DFT-r2SCAN predicts that Au6Zn5Ga (No. 65) has a Ga 4p orbital occupancy per atom of 2.9 and an occupied Ga 4p band centre relative to EF of -4.42 eV.

DFT-r2SCAN predicts that MgNi4B (No. 191) has a Ni 3d orbital occupancy per atom of 8.9, an occupied Ni 3d band centre relative to EF of -1.96 eV, a B 2p orbital occupancy per atom of 2.8 and an occupied B 2p band centre relative to EF of -4.72 eV.

r²SCAN+rVV10 predicts that Ba3ScBi3 (No. 64) has a Bi 6p orbital occupancy per atom of 4.7 and a band center ε_6p − E_VBM of occupied Bi states of -1.15 eV.

DFT-r2SCAN predicts that YNbSi (No. 129) has an Y 4d orbital occupancy per atom of 2.1, an occupied Y 4d band centre relative to EF of -1.80 eV, a Nb 4d orbital occupancy per atom of 4.3, an occupied Nb 4d band centre relative to EF of -1.91 eV, a Si 3p orbital occupancy per atom of 3.1 and an occupied Si 3p band centre relative to EF of -2.48 eV.

DFT-r2SCAN predicts that Mn2Pd8Sb (No. 12) has a Sb 5p orbital occupancy per atom of 3.2 and an occupied Sb 5p band centre relative to EF of -4.70 eV.

DFT-r2SCAN gives Ti5AlSb3 (No. 193) a Sb 5p orbital occupancy per atom of 3.6 and an occupied Sb 5p band centre relative to EF of -4.07 eV.

DFT-r2SCAN gives Y2TiAu3Al4 (No. 115) an Y 4d orbital occupancy per atom of 2.1, an occupied Y 4d band centre relative to EF of -2.14 eV, a Ti 3d orbital occupancy per atom of 2.9, an occupied Ti 3d band centre relative to EF of -1.13 eV, an Au 5d orbital occupancy per atom of 9.5 and an occupied Au 5d band centre relative to EF of -5.61 eV.

DFT-r2SCAN predicts that GaVO4 (No. 30) has a Ga 4s orbital occupancy per atom of 0.5, a band center ε_4s − E_VBM of occupied Ga states of -5.89 eV, a Ga 4p orbital occupancy per atom of 0.7, a band center ε_4p − E_VBM of occupied Ga states of -3.95 eV, a V 3d orbital occupancy per atom of 2.8 and a band center ε_3d − E_VBM of occupied V states of -3.57 eV.